DFT results

| crystal | symmetry | case | method | remark | result | experimental value |
|---|---|---|---|---|---|---|
| L10 CoPt | P4/mmm | - | PBEsol | - | formation enthalpy -0.08 eV per atom | - |
| LaY3N4 | Cmmm | - | WC | doubtful: the gap is so narrow that the bands may be crossed or inverted | calculated bandgap 0.07 eV | - |
| YBi₂FeO₆ | No. 146 | - | PET-OMat-S (machine-learned potential) | - | cell volume per atom 14.5 Å³ per atom | - |
| Pt₂Ge | No. 194 | - | PBEsol | - | electronic density of states near the Fermi level (within about 0.2 eV) 0.528 states/eV per atom | - |
| Pb₂GeSiO₈ | No. 115 | - | PBEsol | - | electron effective mass m* 0.22 m_e | - |
| Mo₃Se₂S₄ | - | freestanding sheet | PBEsol | doubtful: it includes the strain energy of another functional's geometry | formation enthalpy -0.88 eV per atom | - |
| V₄Pd₂AlBi | No. 8 | lattice fixed to that of Mn₄Pd₂AlBi | PBEsol | - | mean nearest-neighbour (NN) spacing 2.670 Å; average distance from the V site to its 12 nearest neighbors 2.779 Å | - |
| Li₂HfWO₆ | No. 5 | - | PBE | - | cell volume per atom 12.6 Å³ per atom | - |
| Lu₈CoIn₃ | No. 186 | - | PBE | - | maximum site-projected spin moment 0.000 μ_B | - |
| SnCd₂F₆ | No. 63 | - | PBE | - | E − E(I4/mmm ordering) -3.021 meV/atom | - |
| Y₃Ti₃Al₂C₂ | No. 99 | +3% equibiaxial strain in (100) | PBE | - | electronic density of states near the Fermi level (within about 0.2 eV) 0.761 states/eV per atom; energy difference ΔE with respect to the unstrained lattice 19.90 meV/atom; mean in-plane stress σ∥ (positive = tensile) 5.251 GPa | - |
| RhTe2 | Pnnm | - | PBEsol | - | a 5.395 Å; b-axis lattice constant 6.402 Å; c lattice constant 4.071 Å; density ρ 8.458 g/cm3; mean nearest-neighbour (NN) spacing 2.640 Å; shortest Te–neighbor distance in the first coordination shell 2.640 Å | RhTe2 (pyrite, Pa-3): density = 8.84 g/cm³ (polycrystal) |
| MnVC₂ | No. 38 | - | PBEsol | - | net magnetic moment μ 0.13 Bohr magnetons per atom | - |
| Au₇Cu | No. 12 | - | MACE-MPA-0 (machine-learned potential) | - | formation enthalpy 0.00 eV per atom | - |
| ordered CsCl₀.₅Br₀.₅ | No. 99 | -1.5% equibiaxial strain in (001) | PBE0@PBE | - | calculated min. direct gap 6.389 eV | - |
| LaBe | No. 221 | - | PET-OMAD-S (machine-learned potential) | - | cell volume per atom 22.0 Å³ per atom | - |